Simulation summary

1. an O vacancy near the interface of Al2O3 on GaN(0001), 4.8 Å into the amorphous Al2O3 from interface 1, the Ga face, (0001), of GaN against Al2O3: HISS (remark: one site in one model; a lower state of another sort isn't counted; a lower structure may be missing; the same calculation in HSE06 missed its lab check) defect transition level (+2/0) above E$_{V}$ of GaN 2.59 eV
2. interstitial O near the interface of SiO$_{2}$ with GaN of either polarity, 0.2 Å into the GaN from interface 1, the Ga face, (0001), of GaN against SiO2, bonded to 4 Ga at charge +2, bonded to 3 Ga at charge -2: HSE06 (remark: one site in one model; not converged with the cell's size; its depth differs with its charge; this method missed its lab check) defect transition level (0/-1) above E$_{V}$ of GaN 2.22 eV, distance below the GaN CBM of the Fermi level at which charge states 0 and -1 have equal formation energy 0.99 eV, defect level (0/-1) above E$_{V}$ of a-SiO$_{2}$ 3.26 eV, thermodynamic transition level (0/-1), energy below the conduction band minimum of amorphous SiO$_{2}$ 4.21 eV, defect transition level (-1/-2) above E$_{V}$ of GaN 2.66 eV, distance below the GaN CBM of the Fermi level at which charge states -1 and -2 have equal formation energy 0.55 eV